DFT results

otherwise hydrogen-terminated Si(001) 2x1 surface with rebonded SB-type steps, reaction SiH3CH3(g) → SiH2CH3* + H* (dissociative adsorption; SiH2CH3 goes to the Ge atom and H to the Si atom) at two neighbouring rebonded atoms at a step's foot (bare Si and bare Ge), periodic surface cell, 4.73 nm²
functional: r2SCAN+rVV10
transition-state interatomic distance of the Si–Ge bond made in the reaction: 3.14 Å
transition-state interatomic distance of the H–Si bond made in the reaction: 1.73 Å
R(Si-H) in the transition-state geometry, bond broken: 1.66 Å
lower bound on ν_imag at the transition state: 90 cm⁻¹